Computed values

1. CHNH2* → NH2* + CH* on Ru(10-11): rev-vdW-DF2 (remark: this method missed its lab check) E_a from the adsorbed reactant 0.90 eV
2. surface reaction HF_ad → F_ad + H_ad on Mo(110) in the presence of 10.7 preadsorbed O per nm², slab cell with a surface area of 1.12 nm²: RPBE//rev-vdW-DF2 (remark: the layer has a lower arrangement that the search missed) E_a from the adsorbed reactant 0.83 eV, transition-state energy relative to the gas-phase reactant 0.79 eV, ΔE_TS relative to the clean surface (gas-phase reference for both) 0.67 eV
3. RhCl(PF3)2* dissociation into RhCl(PF3)* and PF3* on Rh(111) with 5.1 preadsorbed C2H5 per nm², slab cell with a surface area of 1.57 nm²: RPBE//rev-vdW-DF2 (remark: the reactant is unbound in this method, so this means little) E_a from the adsorbed reactant 0.38 eV
4. the reaction BF2* → BF* + F* on Ir(211): RPBE//rev-vdW-DF2 E_a from the adsorbed reactant 1.04 eV
5. reaction Rh(Me-amd)(CO)* → Rh(Me-amd)* + CO* on Si-terminated MnP-type RhSi(011) (axes b < a < c), Me-amd: N,N'-dimethylacetamidinate: rev-vdW-DF2 (remark: this method missed its lab check) E_a from the adsorbed reactant 1.22 eV
6. reaction Al(acac)(CH3)2* → Al(acac)(CH3)* + CH3* on Al/Ir-terminated IrAl(110), acac: acetylacetonate: rev-vdW-DF2 (remark: this method missed its lab check; a bond is so stretched that an adsorbate may be little more than its pieces) E_a from the adsorbed reactant 0.24 eV
7. reaction Me-amd* → CH3NC(CH3)NCH2* + H* on Ni/Si-terminated NiSi(111), Me-amd: N,N'-dimethylacetamidinate: RPBE//rev-vdW-DF2 E_a from the adsorbed reactant 1.58 eV
8. the reaction CC(O)C(O)O* → CCO* + CO2* on Cu(111): optB88-vdW//rev-vdW-DF2 (remark: the same calculation in rev-vdW-DF2 missed its lab check) E_a from the adsorbed reactant 0.09 eV
9. dissociation of SiHCl2* into SiCl2* and H* on Si-terminated hexagonal MoSi2(10-11): optB88-vdW//rev-vdW-DF2 (remark: the same calculation in rev-vdW-DF2 missed its lab check; the saddle is mainly another motion than the bond's breaking) E_a from the adsorbed reactant 0.01 eV